Simulation summary

crystal & symmetry & functional & formation energy per atom [eV atom⁻¹] \\
\hline
Na$_{2}$Al$_{2}$SiS$_{6}$ & Cc & r²SCAN & -1.26 \\
Na$_{3}$Ce$_{2}$MnS$_{6}$ & C2/m & r²SCAN & -1.77 \\
Y$_{2}$Co$_{2}$Si & C2/c & r²SCAN & -0.39 \\
SrIrAl$_{2}$ & R$\bar{3}$m & r²SCAN & -0.69 \\
Rb$_{3}$ReBr$_{2}$F$_{6}$ & C2/m & r²SCAN & -2.37 \\
Na$_{2}$SiAs$_{2}$ & Ibam & r²SCAN & -0.48 \\
VIrSi & Pnma & r²SCAN & -0.80 \\
AgTiVO$_{5}$ & C2/c & r²SCAN & -2.38 \\
BaAg2Ta2O7 & I4/mmm & r²SCAN & -2.43 \\
ZrPdAuZn & F$\bar{4}$3m & r²SCAN & -0.57 \\
Sr$_{2}$Au$_{4}$InGa$_{3}$ & P$\bar{4}$m2 & r²SCAN & -0.64 \\
SrRu$_{2}$Ge$_{2}$ & I4/mmm & r²SCAN & -0.55 \\